Computed values

K_i in a-C:H with 36 at.% H, charge 0, mean over cells' lowest sites; r2SCAN+rVV10 on r2SCAN geometries (remark: not checked against measurements; the glass is a bond-switching model; the glass settled further in some cells; charge or spin leaves the guest in some cells; an electronic state is unsure); solution energy (against bulk K): -0.13 eV; solution energy (against a free K atom): -1.05 eV